Formula & Space group & Theory & Volume [Å³ per atom] \\
\hline
La3RuGe3 & C2/m & r²SCAN & 24.7 \\